Task: estimate the r2SCAN+rVV10 result for InAu₄Sb₃ (P-6m2).
Answer: intermediate-to-maximum principal plasma frequency ratio 1, integrated solar absorptance A_sol of an optically flat surface 25 %, daylight transmittance at a film thickness of 10 nm 21 %, LSPR quality factor −ε′/ε″ (λ = 633 nm) 0.74, reflectance R at λ = 633 nm 72 % and ΔR between polarizations at 633 nm 5 points

Q: What does Boltzmann equation in r2SCAN give for BaRuO4 (I41/a)?
A: The fraction of the phonon thermal conductivity carried by interband tunneling at 300 K (r2SCAN BTE) is 22.03 % and the mean phonon Γ/ω (r2SCAN, 300 K) is 5.3 %.

Task: estimate the r2SCAN result for ordered Cu₂Se₂.₅S₀.₅ (Pmmn).
Answer: density 5.86 g/cc, energy above the lowest-energy combination of other phases 71 meV atom⁻¹, cohesive energy 3.23 eV atom⁻¹ and electronic DOS g(EF) 0.64 per eV per atom

Task: estimate the r2SCAN result for ZrGeSb (P4/nmm).
Answer: mean atomic volume 21.2 Å^3/atom